PBEsol run on HfPdSn in P6_3mc, neutral H in an interstitial position, 36 atoms per supercell finished: DOS within ~0.4 eV of E_F = 0.269 states/eV per atom
PBEsol run on LaFeAl2O6 in R3 (remark: not the ground state) finished: maximum atom-resolved spin moment = 3.868 μB
BEEF-vdW run on NbV3Te8 in R-3m finished: DOS within ~0.4 eV of E_F = 0.735 states/eV per atom, spin polarisation of the electronic states near the Fermi level = 35.46 %, maximum atom-resolved spin moment = 1.239 μB
vdW-DF2 run on ordered AgCNTe0.25S0.75 in Pm (remark: doubtful: it includes the strain energy of another functional's geometry) finished: ΔE_mix vs. Pnnm AgCNS and Pnnm AgCNTe = 9.265 meV atom⁻¹